Computed values

| Compound | Case | Functional | Remark | Result |
|---|---|---|---|---|
| Zn2SnO4 (P4122) with Ge on 12.5% of the Zn sites (3.1×10²¹ cm⁻³) | periodic array of neutral dopants, site beside 4 O, at the undoped r2SCAN lattice, site symmetry 2, no spin-orbit coupling | HSE06 on r2SCAN geometries | not checked against measurements; another form is close in energy, and other methods may prefer it; the conduction band edge is ill-defined | doping-induced shift of the lowest level of the split conduction band edge -1.861 eV; spectral weight carried by the lowest level arising from the conduction-band-edge splitting 51 %; change in energy on doping of the second-lowest level arising from the conduction band edge splitting 0.991 eV; spectral weight of the second-lowest level formed by splitting of the conduction band edge E<sub>c</sub> 46 % |
| cubic BN (F-43m) with O on 1.56% of the N sites (1.3×10²¹ cm⁻³) | periodic array of neutral dopants, at the undoped r2SCAN lattice, no spin-orbit coupling | TASK on r2SCAN geometries | not checked against measurements | doping-induced shift of the lowest level of the split conduction band edge -0.418 eV; spectral weight carried by the lowest level arising from the conduction-band-edge splitting 31 %; change in energy on doping of the second-lowest level arising from the conduction band edge splitting 0.036 eV; spectral weight of the second-lowest level formed by splitting of the conduction band edge E<sub>c</sub> 67 % |
| bulk Ge (Fd-3m) containing Mn_Ge defects at a site fraction of 1.56% (6.8×10²⁰ cm⁻³) | neutral dopants in a periodic supercell, undoped r2SCAN lattice parameters, without SOC, CBM taken at L | HSE06 on r2SCAN geometries | not checked against measurements; its carriers are neither clearly free nor bound | shift upon doping of the lowest component of the split minority-spin CBM -0.017 eV; weight of the conduction band minimum (CBM) state in its lowest split level, minority spin 7 %; energy of the second-lowest minority-spin CBM-derived level relative to the undoped CBM 0.041 eV; host CBM character of the second-lowest CBM-derived minority-spin level 72 %; doping-induced shift of the third-lowest level into which the conduction band edge splits, minority spin 0.313 eV; spectral weight of level 3 (third-lowest in energy) of the split conduction band edge, minority spin 11 % |
| Se-substituted GaSb (F-43m, Sb-site dopant fraction 6.25%, dopant concentration 1.1×10²¹ cm⁻³) | periodically repeated neutral impurity, at the pure host's r2SCAN+rVV10 lattice constants, SOC not included | LAK on r2SCAN geometries | not checked against measurements | doping-induced shift of the lowest level of the split conduction band edge -0.392 eV; spectral weight carried by the lowest level arising from the conduction-band-edge splitting 83 %; change in energy on doping of the second-lowest level arising from the conduction band edge splitting 0.670 eV; spectral weight of the second-lowest level formed by splitting of the conduction band edge E<sub>c</sub> 11 % |